When MnNiGe (Pnma) is calculated with r²SCAN, the net moment is 1.09 μB/atom.